First-principles data

[r²SCAN+rVV10] La2YSe3 (lanthanum yttrium selenide) (Fddd): electrons per atom (filled shells, La 5d) = 2.2, electrons per atom (filled shells, La 4f) = 0.2, band centre from the Fermi level (filled shells, La 4f) = -2.24 eV, electrons per atom (filled shells, Y 4d) = 2.0, electrons per atom (filled shells, Se 4p) = 4.5, band centre from the Fermi level (filled shells, Se 4p) = -4.70 eV
[DFT-r2SCAN] ZrIr6Ga5 intermetallic (Cmmm): electrons per atom (filled shells, Zr 4d) = 2.9, band centre from the Fermi level (filled shells, Zr 4d) = -3.84 eV, electrons per atom (filled shells, Ir 5d) = 8.1, band centre from the Fermi level (filled shells, Ir 5d) = -3.20 eV, electrons per atom (filled shells, Ga 4s) = 1.0, band centre from the Fermi level (filled shells, Ga 4s) = -8.24 eV
[DFT-r2SCAN] K2SrSn4 intermetallic (C2/c): electrons per atom (filled shells, K 3p) = 6.0, band centre from the Fermi level (filled shells, K 3p) = -15.58 eV, electrons per atom (filled shells, Sn 5s) = 1.6, band centre from the Fermi level (filled shells, Sn 5s) = -7.05 eV, electrons per atom (filled shells, Sn 5p) = 3.0, band centre from the Fermi level (filled shells, Sn 5p) = -2.20 eV
[r²SCAN+rVV10] SrCa2PbBr8 (strontium calcium lead bromide) (P2/m): electrons per atom (filled shells, Pb 6s) = 2.0, band centre from the valence band top (filled shells, Pb 6s) = -6.28 eV, electrons per atom (filled shells, Pb 6p) = 1.3, electrons per atom (filled shells, Br 4p) = 5.7, band centre from the valence band top (filled shells, Br 4p) = -1.58 eV